Relaxed structures from a DFT study of these cases:
- an O vacancy with added Cl near the interface of amorphous ZrO2 on amorphous Al2O3
- an O vacancy near the interface of amorphous ZrO2 on amorphous Al2O3

They can include metastable forms and reference structures, such as a clean host or a free molecule. Learned potentials proposed many of the starting structures, and made any amorphous part.

A periodic cell (Al52ClO157Zr40, net moment 1 μB), relaxed in r2SCAN:
250
Lattice="11 0 0 0 11 0 0 0 23.5601" pbc="T T T"
Al 3.289 7.117 0.037
O 0.714 4.494 0.117
Zr 0.04 6.539 0.145
Zr 4.616 2.271 0.422
Zr 1.126 9.451 0.351
O 2.322 0.144 0.539
O 9.618 3.09 0.499
O 3.732 5.391 0.51
O 7.113 7.22 0.512
Zr 8.123 1.817 0.812
Zr 4.49 9.974 0.968
O 10.118 8.255 1.061
Zr 8.07 8.863 1.073
O 1.698 7.541 1.205
O 4.403 7.755 1.351
O 8.585 10.946 1.425
O 0.848 1.912 1.645
O 7.471 4.941 1.582
O 6.317 9.776 1.707
Zr 5.374 5.772 1.839
O 4.365 1.085 1.981
O 5.012 3.678 1.982
O 10.259 5.833 2.1
Zr 0.005 3.781 2.155
O 0.802 9.771 2.37
O 6.994 1.669 2.607
O 3.367 9.873 2.629
Zr 2.076 0.565 2.745
O 1.643 4.277 3.023
Zr 10.723 7.974 3.06
O 8.514 8.95 3.128
Zr 3.039 7.918 3.161
O 3.99 6.128 3.333
O 6.684 6.696 3.333
Zr 7.413 10.793 3.325
Zr 8.287 5.322 3.405
Zr 5.154 2.402 3.595
O 9.488 3.548 3.571
O 1.371 6.969 3.78
O 3.289 1.55 4.114
O 6.946 3.947 4.235
O 8.951 0.618 4.392
O 0.935 0.726 4.431
O 9.422 6.925 4.372
O 6.162 9.663 4.487
Zr 2.613 5.06 4.567
O 4.366 3.924 4.665
Zr 7.461 7.957 4.874
O 0.039 8.905 4.92
O 3.499 8.474 5.029
Zr 8.342 2.493 5.067
O 6.377 1.553 5.189
Zr 10.448 10.733 5.545
O 1.783 3.437 5.602
O 7.497 6.014 5.721
O 8.701 9.326 5.81
Zr 2.287 1.441 5.95
Zr 5.771 4.801 5.952
O 1.479 5.962 6.124
Zr 4.754 9.51 6.137
Zr 10.747 7.166 6.157
O 10.091 2.058 6.289
O 10.09 5.168 6.302
O 4.072 5.957 6.323
O 4.084 0.482 6.389
O 7.665 3.463 6.735
O 6.461 8.367 6.654
O 1.267 10.867 6.753
O 4.819 3.345 7.187
Zr 0.667 4.114 7.161
Zr 5.779 1.501 7.35
O 7.822 0.816 7.475
O 1.035 8.115 7.467
Zr 8.429 5.228 7.598
Zr 2.813 6.917 7.605
Zr 7.811 9.703 7.6
O 9.933 10.498 7.625
O 9.365 7.254 7.764
O 3.734 8.756 7.818
O 1.605 2.345 7.896
O 6.366 5.391 7.95
O 5.839 10.444 7.938
Zr 9.554 1.626 8.229
O 9.978 3.745 8.456
O 1.423 5.466 8.507
Zr 0.773 9.893 8.48
Zr 5.073 4.291 9.022
O 4.131 1.151 9.108
O 6.272 2.497 9.094
O 3.946 6.096 9.286
O 0.036 0.794 9.522
O 8.339 9.249 9.512
Zr 4.375 9.991 9.499
O 8.554 5.561 9.647
O 2.236 10.502 9.736
Zr 2.212 1.79 9.81
O 3.202 3.691 9.761
Zr 9.488 7.432 9.948
O 8.922 2.144 10.119
O 10.989 8.812 10.077
O 5.772 8.544 10.2
O 2.127 7.463 10.3
Zr 2.042 5.328 10.438
Zr 9.592 4.013 10.636
O 0.82 3.646 10.654
Zr 5.417 1.832 10.818
Zr 4.193 7.447 10.905
O 5.813 10.917 10.852
O 5.625 3.953 11.022
O 10.694 6.038 11.092
Zr 7.293 9.608 11.248
Zr 10.187 0.817 11.448
O 3.581 1.728 11.506
Zr 1.495 8.984 11.641
O 3.554 9.242 11.573
O 8.572 7.886 11.686
O 1.241 1.372 11.802
O 8.222 0.348 11.966
O 3.151 5.956 12.137
O 8.308 4.363 12.237
Cl 6.154 6.426 12.164
O 10.166 2.671 12.283
Al 0.871 3.13 12.392
Al 6.601 4.071 12.444
O 10.888 10.094 12.37
O 6.412 2.253 12.841
Al 2.698 1.195 12.945
Al 10.838 6.258 12.871
O 1.129 7.48 13.069
O 0.684 4.747 13.216
Al 7.817 7.433 13.278
O 7.083 9.11 13.251
Al 8.142 1.363 13.51
O 2.065 10.471 13.481
O 2.183 2.857 13.591
O 9.212 6.298 13.735
O 4.247 0.622 13.778
Al 2.787 6.591 13.79
O 9.791 0.728 13.936
Al 0.292 10.683 14.113
O 6.67 4.548 14.152
Al 8.467 4.576 14.221
O 3.573 8.185 14.174
Al 5.579 1.589 14.32
Al 3.583 10.008 14.426
O 8.649 2.822 14.49
O 4.422 5.867 14.646
O 6.979 0.541 14.655
Al 1.518 4.076 14.85
O 6.853 7.28 14.944
Al 6.866 9.782 14.871
O 0.835 1.189 15.14
Al 10.215 2.116 15.135
O 1.98 5.815 15.235
Al 4.951 7.538 15.186
Al 5.403 4.616 15.345
O 5.213 9.492 15.448
O 10.797 9.636 15.442
O 10.816 3.842 15.5
O 5.18 2.806 15.565
O 8.212 9.22 15.869
O 8.452 5.207 16.014
O 3.104 10.819 15.951
Al 2.194 1.336 16.239
O 2.381 3.192 16.183
Al 8.198 7.358 16.176
O 9.965 7.097 16.438
O 9.643 1.23 16.556
Al 10.245 5.193 16.635
Al 9.343 10.431 16.581
Al 0.06 8.454 16.721
O 4.333 7.345 16.845
Al 2.281 6.246 16.978
O 5.858 4.887 17.081
Al 4.351 10.31 17.188
Al 5.496 2.394 17.333
O 1.638 7.912 17.335
O 5.316 0.723 17.504
O 7.239 2.843 17.54
Al 7.643 4.642 17.524
O 0.732 5.498 17.531
O 7.337 7.179 17.719
Al 8.498 1.655 17.784
O 8.02 10.976 17.833
O 2.495 1.541 17.943
O 10.347 9.686 17.853
Al 2.533 3.383 17.967
Al 5.591 7.624 18.023
O 9.598 4.368 18.135
O 3.197 5.172 18.073
O 5.525 9.343 18.22
O 2.965 10.068 18.38
O 4.402 3.157 18.594
Al 4.902 4.971 18.648
Al 2.135 8.65 18.871
Al 6.875 10.242 18.91
O 1.164 3.531 19.135
Al 0.157 5.032 19.211
O 9.118 2.066 19.348
O 7.613 5.116 19.258
Al 2.679 0.496 19.444
O 5.297 6.575 19.375
Al 10.69 10.369 19.45
Al 7.998 6.964 19.478
O 0.85 0.628 19.736
O 9.726 6.872 19.665
O 7.646 8.853 19.722
Al 8.815 3.848 19.796
O 0.697 8.984 19.855
O 1.127 6.243 20.135
O 3.065 7.909 20.138
O 6.69 0.431 20.284
Al 0.985 2.295 20.388
O 2.736 1.983 20.482
O 5.346 4.424 20.454
Al 3.967 3.198 20.567
Al 0.01 7.546 20.599
O 9.441 10.788 20.59
Al 8.25 1.282 20.735
O 10.266 4.25 20.738
O 3.755 10.625 20.736
Al 2.695 6.299 20.971
O 7.843 3.057 21.086
Al 5.707 6.073 21.185
O 7.254 6.951 21.189
O 2.972 4.516 21.31
Al 5.263 0.297 21.44
Al 7.233 8.69 21.428
Al 3.962 8.872 21.362
O 5.059 2.222 21.581
O 5.649 9.363 21.732
Al 6.362 3.464 21.843
O 4.313 6.947 21.924
O 0.415 2.39 22.083
O 0.054 8.063 22.3
Al 9.5 10.623 22.34
O 8.428 1 22.502
Al 10.335 3.845 22.539
O 6.354 5.069 22.611
O 1.938 6.334 22.616
O 8.394 9.277 22.615
O 9.404 5.492 22.927
O 3.098 8.921 23.001
Al 2.471 4.536 23.084
O 0.037 10.949 23.081
O 5.105 0.38 23.213
O 2.734 2.766 23.411
Al 1.252 1.518 23.473
O 6.567 2.708 23.5
Al 7.748 5.676 23.517

A periodic cell (Al52ClO157Zr40, net moment 1 μB), relaxed in r2SCAN:
250
Lattice="11 0 0 0 11 0 0 0 23.5601" pbc="T T T"
Al 7.747 5.639 0.04
O 0.713 4.495 0.089
Al 3.302 7.117 0.083
Zr 0.036 6.541 0.163
Zr 4.614 2.238 0.427
Zr 1.116 9.443 0.365
O 9.612 3.083 0.453
O 3.743 5.392 0.537
O 7.093 7.199 0.543
O 2.313 0.126 0.555
Zr 8.132 1.806 0.866
O 10.098 8.28 1.044
Zr 4.476 9.968 1.04
Zr 8.03 8.869 1.076
O 1.69 7.542 1.258
O 4.387 7.758 1.418
O 8.578 10.933 1.442
O 0.85 1.916 1.629
O 7.418 4.906 1.642
O 6.309 9.789 1.752
Zr 5.386 5.758 1.898
O 4.333 1.052 1.988
O 4.959 3.643 1.997
Zr 10.976 3.786 2.096
O 10.293 5.877 2.111
O 0.764 9.781 2.379
O 6.951 1.614 2.631
Zr 2.054 0.566 2.744
O 3.331 9.852 2.708
O 1.613 4.272 3.024
Zr 10.64 8.005 3.047
O 8.492 8.918 3.124
Zr 2.98 7.908 3.232
O 9.445 3.421 3.376
O 3.93 6.122 3.375
O 6.617 6.697 3.389
Zr 7.423 10.771 3.426
Zr 8.315 5.272 3.525
Zr 5.147 2.385 3.594
O 1.273 7.023 3.885
O 3.287 1.517 4.126
O 9.029 0.714 4.242
O 6.784 3.898 4.207
O 0.93 0.741 4.43
O 9.392 6.948 4.422
O 6.038 9.594 4.47
Zr 2.587 4.999 4.551
O 4.293 3.872 4.712
Zr 7.419 7.926 4.855
Zr 8.322 2.568 4.981
O 10.917 8.947 4.953
O 6.405 1.471 5.204
O 3.409 8.402 5.174
Zr 10.384 10.812 5.502
O 1.717 3.389 5.6
O 7.491 5.959 5.693
O 8.485 9.597 5.669
Zr 2.292 1.424 5.935
Zr 5.752 4.76 5.937
O 1.517 5.909 6.143
Zr 10.832 7.151 6.081
Zr 4.75 9.476 6.136
O 10.046 2.018 6.296
O 10.12 5.161 6.288
O 4.086 0.443 6.407
O 4.102 5.937 6.379
O 7.617 3.449 6.733
O 6.459 8.321 6.66
O 1.257 10.871 6.734
O 4.809 3.315 7.203
Zr 0.671 4.099 7.169
Zr 5.803 1.494 7.33
O 1.064 8.104 7.445
Zr 8.431 5.215 7.54
O 7.795 0.789 7.605
Zr 2.832 6.906 7.59
Zr 7.8 9.68 7.57
O 9.913 10.458 7.59
O 9.352 7.316 7.677
O 1.614 2.334 7.913
O 5.824 10.408 7.93
O 6.378 5.382 7.953
O 3.748 8.738 7.989
Zr 9.529 1.614 8.23
O 9.969 3.732 8.44
Zr 0.753 9.899 8.416
O 1.469 5.449 8.52
Zr 5.104 4.279 9.007
O 4.181 1.161 9.085
O 6.286 2.509 9.11
O 3.982 6.09 9.309
O 10.997 0.767 9.521
O 8.346 9.237 9.511
Zr 4.333 10.125 9.468
O 8.586 5.582 9.598
O 2.238 10.578 9.65
Zr 2.189 1.805 9.807
O 3.221 3.68 9.797
Zr 9.493 7.442 9.892
O 8.924 2.162 10.14
O 0.033 8.785 10.058
O 5.728 8.532 10.198
O 2.181 7.432 10.289
Zr 2.05 5.298 10.44
O 0.824 3.618 10.627
Zr 9.591 4.026 10.615
Zr 5.455 1.852 10.835
O 5.82 10.919 10.816
Zr 4.208 7.392 10.886
O 5.626 3.966 11.038
O 10.717 6.031 11.064
Zr 7.289 9.591 11.224
Zr 10.173 0.832 11.448
O 3.539 9.242 11.372
O 3.602 1.643 11.475
Zr 1.477 8.969 11.617
O 8.585 7.873 11.657
O 1.244 1.371 11.796
O 8.212 0.343 11.956
O 3.238 5.969 12.136
O 8.313 4.38 12.221
Cl 6.16 6.445 12.178
O 10.178 2.691 12.289
Al 0.884 3.124 12.38
O 10.894 10.088 12.353
Al 6.612 4.08 12.451
O 6.418 2.258 12.847
Al 10.859 6.253 12.841
Al 2.711 1.185 12.933
O 1.159 7.474 13.032
O 0.75 4.762 13.17
O 7.118 9.116 13.236
Al 7.858 7.443 13.267
O 2.093 10.446 13.439
Al 8.144 1.359 13.507
O 2.215 2.858 13.564
O 9.246 6.296 13.717
O 4.252 0.629 13.792
Al 2.833 6.585 13.79
O 9.802 0.726 13.915
O 3.62 8.194 14.109
Al 0.307 10.676 14.095
O 6.691 4.564 14.15
Al 8.488 4.579 14.217
Al 5.587 1.593 14.337
Al 3.6 10.009 14.43
O 8.656 2.821 14.477
O 6.99 0.541 14.649
O 4.446 5.882 14.646
Al 1.547 4.073 14.835
O 6.886 7.293 14.931
Al 6.89 9.782 14.862
O 0.857 1.187 15.104
Al 10.229 2.118 15.114
O 2.001 5.818 15.224
Al 4.984 7.556 15.174
Al 5.427 4.632 15.35
O 5.231 9.495 15.424
O 10.823 9.637 15.435
O 10.83 3.855 15.455
O 5.19 2.83 15.553
O 8.235 9.229 15.864
O 8.469 5.213 16.001
O 3.088 10.784 15.951
Al 2.2 1.32 16.236
O 2.382 3.179 16.175
Al 8.218 7.367 16.179
O 9.984 7.103 16.431
O 9.663 1.239 16.544
Al 10.255 5.19 16.625
Al 9.359 10.44 16.584
Al 0.078 8.461 16.726
O 4.365 7.377 16.83
Al 2.278 6.238 16.978
O 5.88 4.896 17.08
Al 4.362 10.302 17.189
Al 5.507 2.404 17.322
O 1.655 7.909 17.34
O 5.307 0.734 17.427
O 7.252 2.841 17.524
Al 7.666 4.638 17.518
O 0.736 5.495 17.526
O 7.357 7.183 17.718
Al 8.518 1.663 17.782
O 8.036 10.984 17.827
O 2.501 1.53 17.938
O 10.366 9.698 17.852
Al 2.548 3.374 17.966
O 3.214 5.166 18.047
Al 5.611 7.631 18.028
O 9.598 4.353 18.112
O 5.562 9.357 18.216
O 2.988 10.059 18.388
O 4.417 3.157 18.585
Al 4.916 4.971 18.65
Al 2.152 8.644 18.886
Al 6.92 10.23 18.924
O 1.169 3.535 19.129
Al 0.162 5.043 19.218
O 7.626 5.11 19.25
O 9.125 2.063 19.352
O 5.3 6.575 19.37
Al 2.695 0.49 19.452
Al 8.025 6.952 19.476
Al 10.7 10.369 19.464
O 9.76 6.842 19.649
O 0.868 0.622 19.738
O 7.703 8.849 19.718
Al 8.818 3.842 19.796
O 0.702 8.976 19.852
O 1.153 6.238 20.145
O 3.074 7.912 20.162
O 6.702 0.43 20.281
Al 1.003 2.294 20.381
O 2.756 1.991 20.466
O 5.358 4.421 20.457
Al 3.985 3.202 20.588
Al 0.027 7.536 20.606
O 9.454 10.795 20.607
O 10.265 4.264 20.73
Al 8.261 1.282 20.753
O 3.754 10.623 20.753
Al 2.713 6.305 21.005
O 7.855 3.053 21.093
Al 5.725 6.064 21.201
O 7.264 6.947 21.166
O 2.987 4.519 21.328
Al 7.252 8.68 21.418
Al 3.973 8.868 21.39
Al 5.276 0.279 21.452
O 5.073 2.213 21.597
O 5.67 9.358 21.693
Al 6.383 3.449 21.876
O 4.333 6.944 21.942
O 0.423 2.389 22.067
O 0.065 8.06 22.302
Al 9.493 10.624 22.363
O 8.418 0.996 22.525
Al 10.334 3.847 22.521
O 6.387 5.058 22.615
O 1.955 6.346 22.646
O 8.39 9.27 22.618
O 9.397 5.495 22.956
O 3.115 8.912 23.034
Al 2.487 4.537 23.103
O 0.043 10.949 23.081
O 5.087 0.338 23.224
O 2.741 2.757 23.406
Al 1.25 1.51 23.466
O 6.569 2.683 23.529

A periodic cell (Al52ClO157Zr40, charge -1), relaxed in r2SCAN:
250
Lattice="11 0 0 0 11 0 0 0 23.5601" pbc="T T T"
Al 3.307 7.13 0.045
O 0.75 4.485 0.069
Zr 0.089 6.558 0.121
Zr 4.646 2.225 0.424
O 6.977 7.208 0.378
Zr 1.172 9.461 0.375
O 2.384 0.164 0.541
O 9.653 3.069 0.477
O 3.753 5.409 0.517
Zr 8.182 1.78 0.839
O 10.235 8.347 0.982
Zr 4.567 9.944 1.019
O 1.768 7.552 1.17
Zr 8.109 8.625 1.253
O 7.459 4.963 1.448
O 4.423 7.76 1.37
O 8.609 10.924 1.492
O 0.873 1.889 1.609
Zr 5.413 5.8 1.821
O 6.354 9.742 1.791
O 5.037 3.677 1.945
O 4.487 1.068 2.008
Zr 0.058 3.759 2.127
O 10.415 5.79 2.063
O 0.839 9.832 2.355
Zr 2.087 0.553 2.722
O 7.14 1.761 2.709
O 3.398 9.879 2.665
O 1.718 4.179 3.022
Zr 10.611 7.911 3.004
Zr 8.456 5.455 3.129
Zr 3.039 7.915 3.179
O 6.773 6.817 3.253
O 8.64 9.086 3.308
Zr 7.467 10.814 3.314
O 4.054 6.159 3.368
O 9.526 3.566 3.511
Zr 5.179 2.457 3.585
O 1.448 6.884 3.714
O 3.306 1.551 4.112
O 6.97 4.094 4.208
O 0.917 0.783 4.418
O 9.436 6.876 4.417
Zr 2.58 5.111 4.531
O 8.896 0.627 4.612
O 6.227 9.73 4.589
O 4.362 3.95 4.656
Zr 7.464 7.956 4.888
O 0.139 8.867 4.877
Zr 8.327 2.624 5.005
O 3.509 8.459 5.114
O 6.33 1.691 5.238
Zr 10.521 10.649 5.463
O 1.782 3.473 5.614
Zr 2.292 1.484 5.912
Zr 5.787 4.801 5.923
O 7.384 6.149 5.875
O 8.885 9.034 5.986
O 1.367 6.005 6.097
Zr 10.591 7.253 6.193
Zr 4.764 9.524 6.173
O 10.092 2.35 6.335
O 4.077 0.491 6.419
O 9.979 5.244 6.361
O 4.006 5.943 6.358
O 7.578 3.544 6.717
O 6.467 8.455 6.713
O 1.279 10.885 6.718
Zr 0.551 4.134 7.071
O 4.765 3.357 7.192
Zr 5.78 1.554 7.319
O 7.814 0.862 7.494
Zr 2.729 6.925 7.537
O 0.969 8.174 7.479
Zr 7.837 9.748 7.614
O 9.936 10.595 7.566
Zr 8.342 5.286 7.672
O 1.542 2.371 7.907
O 9.329 7.246 7.91
O 6.299 5.416 8.023
O 3.711 8.774 7.973
O 5.825 10.497 7.992
Zr 9.54 1.701 8.192
Zr 0.735 9.956 8.449
O 9.908 3.825 8.518
O 1.398 5.462 8.485
Zr 5.016 4.291 8.998
O 4.133 1.209 9.104
O 6.253 2.544 9.109
O 3.89 6.117 9.284
O 10.989 0.823 9.526
O 8.309 9.311 9.534
Zr 4.306 10.158 9.465
O 8.476 5.598 9.745
O 2.22 10.616 9.663
Zr 2.133 1.847 9.794
O 3.145 3.715 9.802
Zr 9.469 7.448 9.985
O 8.889 2.154 10.121
O 10.985 8.852 10.087
O 5.684 8.557 10.199
O 2.109 7.463 10.3
Zr 1.971 5.332 10.398
Zr 9.539 4.023 10.639
O 0.765 3.646 10.653
Zr 5.402 1.881 10.831
Zr 4.153 7.401 10.861
O 5.743 10.941 10.873
O 5.561 3.987 11.046
O 10.691 6.061 11.098
Zr 7.22 9.62 11.249
Zr 10.134 0.827 11.434
O 3.496 9.246 11.378
O 3.554 1.697 11.487
Zr 1.44 8.979 11.642
O 8.531 7.93 11.71
O 1.196 1.379 11.802
O 8.169 0.357 11.967
O 3.188 5.994 12.129
Cl 6.112 6.466 12.177
O 10.12 2.673 12.293
O 8.267 4.373 12.261
Al 0.828 3.128 12.389
O 10.849 10.096 12.374
Al 6.557 4.099 12.454
Al 2.668 1.197 12.928
O 6.375 2.276 12.851
Al 10.823 6.261 12.881
O 1.121 7.482 13.067
O 0.67 4.751 13.204
Al 7.796 7.463 13.295
O 7.029 9.131 13.261
O 2.054 10.452 13.435
Al 8.111 1.378 13.51
O 2.161 2.86 13.571
O 9.195 6.313 13.73
O 4.205 0.639 13.801
Al 2.806 6.591 13.793
O 9.753 0.724 13.939
O 3.589 8.202 14.128
Al 0.263 10.681 14.102
O 6.648 4.585 14.153
Al 8.441 4.582 14.211
Al 5.545 1.604 14.336
Al 3.557 10.014 14.427
O 8.619 2.828 14.5
O 6.953 0.562 14.654
O 4.409 5.897 14.663
Al 1.507 4.053 14.842
Al 6.856 9.81 14.882
O 6.853 7.284 14.95
O 0.816 1.175 15.119
Al 10.184 2.105 15.136
O 1.969 5.798 15.22
Al 4.961 7.568 15.189
Al 5.398 4.648 15.357
O 5.203 9.504 15.445
O 10.796 9.626 15.437
O 5.16 2.854 15.54
O 10.803 3.827 15.48
O 8.208 9.22 15.856
O 8.441 5.205 16.008
O 3.041 10.751 15.952
Al 2.173 1.292 16.236
O 2.357 3.156 16.172
Al 8.202 7.348 16.183
O 9.97 7.087 16.422
O 9.612 1.211 16.553
Al 10.222 5.162 16.626
Al 9.34 10.412 16.591
Al 0.064 8.444 16.718
O 4.394 7.399 16.854
Al 2.223 6.202 16.971
O 5.879 4.885 17.083
Al 4.373 10.271 17.164
O 5.271 0.733 17.323
Al 5.481 2.395 17.294
O 1.648 7.886 17.309
O 7.226 2.807 17.547
Al 7.66 4.598 17.53
O 0.698 5.471 17.525
O 7.377 7.183 17.743
Al 8.478 1.611 17.807
O 2.468 1.5 17.935
O 10.353 9.671 17.854
O 8.027 10.924 17.867
Al 2.534 3.342 17.958
O 3.197 5.159 18.023
Al 5.637 7.637 18.047
O 9.573 4.293 18.098
O 5.591 9.364 18.246
O 3.006 10.037 18.373
O 4.379 3.133 18.542
Al 4.894 4.955 18.627
Al 2.174 8.617 18.849
Al 6.974 10.143 19.009
O 1.161 3.514 19.12
Al 0.146 5.022 19.221
O 7.64 5.076 19.262
Al 2.697 0.463 19.444
O 9.143 2.002 19.357
O 5.323 6.552 19.366
Al 8.043 6.902 19.505
Al 10.706 10.332 19.472
O 9.786 6.77 19.617
O 0.869 0.589 19.747
Al 8.828 3.787 19.793
O 7.71 8.756 19.819
O 0.721 8.937 19.805
O 1.179 6.208 20.107
O 3.098 7.89 20.122
O 6.736 0.396 20.296
Al 1 2.271 20.374
O 5.356 4.374 20.382
O 2.753 1.967 20.453
Al 3.986 3.172 20.568
Al 0.049 7.5 20.563
O 9.464 10.709 20.634
O 10.272 4.224 20.72
O 3.782 10.606 20.727
Al 8.308 1.216 20.776
Al 2.733 6.286 20.971
O 7.878 2.996 21.093
Al 5.71 6.005 21.158
O 7.301 6.839 21.227
O 3.01 4.501 21.305
Al 5.301 0.243 21.444
Al 3.993 8.847 21.359
O 5.078 2.178 21.565
Al 7.264 8.579 21.554
O 5.686 9.322 21.679
Al 6.395 3.376 21.852
O 4.345 6.917 21.901
O 0.442 2.379 22.062
O 0.065 8.03 22.233
Al 9.506 10.514 22.412
O 8.468 0.93 22.534
Al 10.363 3.844 22.535
O 6.324 4.981 22.559
O 1.974 6.333 22.599
O 8.408 9.181 22.721
O 9.423 5.492 22.909
O 3.154 8.916 22.989
Al 2.511 4.531 23.084
O 0.079 10.931 23.057
O 5.139 0.326 23.21
Al 1.282 1.501 23.448
O 2.776 2.76 23.396
Al 7.72 5.707 23.38
O 6.6 2.628 23.505
